Q: What does r2SCAN meta-GGA give for YCoGa4 [#63]?
A: The crystal density is 7.06 g cm⁻³, the energy relative to competing phases is 18 meV atom⁻¹, the cohesive energy is 3.85 eV atom⁻¹ and the density of states at the Fermi level is 0.32 per eV per atom.

Task: estimate the r2SCAN meta-GGA result for NbAu2 [#191].
Answer: crystal density 15.66 g cm⁻³, cohesive energy 4.59 eV atom⁻¹ and density of states at the Fermi level 0.27 per eV per atom